Calculated properties

## Ba1 Co1 O5 Ru1 [C2/c]
DFT (r2SCAN) results
remark: doubtful
net spin moment: 0.13 μB per atom

## Cl1 O1 Pu1 [P4/nmm]
HISS results
net spin moment: 1.67 μB per atom

## CrGeO4 [I41md], (110) surface, 6.6 Å film
DFT (r2SCAN) results
net spin moment: 0.33 μB per atom

## Al1 Co2 Si1 [P2$_{1}$]
DFT (r2SCAN) results
net spin moment: 0.26 μB per atom